At the B3LYP-D4/C-PCM with no outer waters level, the [Ti(C3H6NO2)(OH)3(H2O)] species in an aqueous medium (distorted octahedral, singlet, ligand bound by 1 amine N and 1 carboxyl O; ligand, in any protonation state: β-alaninate) shows a d(Ti–O_carboxyl) of 2.002 Å, a Ti–N(amine) bond length of 2.252 Å, a shortest distance from Ti to a coordinated hydroxide oxygen of 1.839 Å, a longest Ti–O(hydroxide) bond length of 1.857 Å and a r(Ti–O_water) of 2.282 Å. According to B3LYP-D4/C-PCM with no outer waters, aqueous [TiO(C4H6O6)(H2O)4]²⁺ (distorted octahedral, singlet, ligand bound by 1 carboxyl O, protonated at alcohol O ×2 and carboxyl O ×2; ligand, in any protonation state: L-tartrate) has a d(Ti–O_carboxyl) of 2.424 Å, a Ti–O_oxo distance of 1.611 Å, a r_min(Ti–O_water) of 2.045 Å and a longest Ti–OH2 bond length of 2.090 Å.